Simulation summary

(2×1)-reconstructed Si(100) carrying one Cl on every dimer atom, etch step (*Si)2(*SiCl)CCl + Cl(g) → (*Si)(*SiCl)CCl2 + *Si• (Cl• breaking the C-Si back bond, from the C side; C in place of the reacting Si atom), 1.18 nm² slab cell
functional: RPBE//r²SCAN+rVV10
remark: not checked against measurements; without the halogen atom's spin-orbit coupling
ΔE_ads before reaction (negative if bound): -0.18 eV

H/Ge(100)-(2×1) with H-Ge-Ge-H dimers, etch step (*Ge)2(*GeH)GeBr + H2O(g) → (*Ge)2GeBr(OH) + *GeH2 (H2O breaking the Ge-Ge dimer bond), A_cell = 1.28 nm²
functional: rev-vdW-DF2//r²SCAN+rVV10
remark: not checked against measurements
ΔE_ads prior to reaction (< 0 when bound): -0.27 eV
ΔE_rxn from isolated reactants to product: 0.06 eV

α-cristobalite SiO₂(101) with 4.9 Q3 silanols (single Si-OH) per nm², reaction O-WF5* + BH3 → O-WHF4* + BH2F (ligand swap with a co-reactant; following O-H* + WF6 → O-WF5* + HF; the grafted W is bonded to one O of the surface), in-plane supercell area 1.63 nm²
functional: RPBE//r²SCAN+rVV10
remark: not checked against measurements
adsorption energy of the reactant before it reacts (negative values mean binding): -0.47 eV
reaction energy with both reactants and products at infinite separation: 0.45 eV
energy of the separated products relative to the separated reactants, at the best site found: 0.60 eV
E(adsorbed products) − E(separated reactants), before desorption: 0.38 eV
product desorption energy: 0.07 eV